Simulation summary

| crystal | space group | method | remark | highest phonon wavenumber at q = 0 (without LO–TO splitting) [cm⁻¹] |
|---|---|---|---|---|
| Al5GaN6 | P31m | PET-OMat-S (machine-learned potential) | without LO-TO splitting | 710 |